Fe5B2Si in I4/mcm, No. 140, substitutional silver on the silicon site, 1 out of 4; r²SCAN+rVV10; density of states within about 0.4 eV of the Fermi level 0.496 states/eV per atom; spin polarisation near the Fermi level -35.20 %; net spin moment of the cell 46.28 μB; largest spin moment on one atom 2.642 μB
In2Ni2Sr, thin (001)-oriented layer, around 10 Å in thickness, indices relative to the ordered structure's axes; r2SCAN; density of states within about 0.2 eV of the Fermi level 0.692 states/eV per atom
Ti6ZrGe4 in R-3m, No. 166; PBEsol; density of states within about 0.4 eV of the Fermi level 0.949 states/eV per atom
Y3Zn2Ga in P-3m1, neutral Zn vacancy, 36-atom cell; BEEF-vdW; density of states within about 0.4 eV of the Fermi level 0.831 states/eV per atom
CoTiSi in P4/nmm, No. 129, neutral missing titanium atom, 24-atom simulation cell, with respect to the elemental phases; HSE06 (remark: doubtful: it includes the strain energy of another functional's geometry); formation energy 3.96 eV
Co4RuSi5(110) surface in P4/mmm, No. 123, 8.0-Å-thick slab; PBEsol; mean distance to the nearest neighbour 2.326 Å; distance between the film's outermost nuclei 6.263 Å; shortest distance between two atoms 2.251 Å
AlIn2N2As in Imm2, No. 44; LDA; density of states within about 0.4 eV of the Fermi level 0.045 states/eV per atom
Au6Mg in P4/mmm, No. 123, neutral missing gold atom (8-fold site), 28-atom simulation cell; PBEsol; density of states within about 0.4 eV of the Fermi level 0.273 states/eV per atom
Mo4TaTi in Cmmm, No. 65; EAM (force field); bulk modulus 221 GPa
ScPdCu in Cmcm; r2SCAN; lattice constant a 4.264 Å; lattice constant b 8.961 Å; lattice constant c 5.114 Å; density 7.305 g/cm³; mean distance to the nearest neighbour 2.643 Å; shortest distance between two atoms 2.557 Å
ordered ZnSe0.6Te0.4 in R3m, No. 160, neutral native tellurium interstitial, 40-atom simulation cell, with respect to the elemental phases; r²SCAN+SOC (remark: doubtful: it includes the strain energy of another functional's geometry); formation energy 3.01 eV
Ca2V2O7 in C2/m, (110) surface, 5.6 Å film; r2SCAN; ionization energy 7.08 eV
ordered In0.5Al0.5As0.25Sb0.75 in P1, No. 1, neutral antimony on the arsenic site, 32-atom simulation cell, with respect to the elemental phases; r2SCAN; formation energy 0.31 eV
BiSb3Te6 in P2_1/m, No. 11; PBEsol (remark: doubtful: the gap is so narrow that the bands may be inverted); electron effective mass 0.18 electron masses
Ni2ZrLaGe2 in P-3m1, No. 164; PBEsol; bulk modulus 119 GPa
CaPtGe in P21/c; PBEsol; formation energy -0.90 eV per atom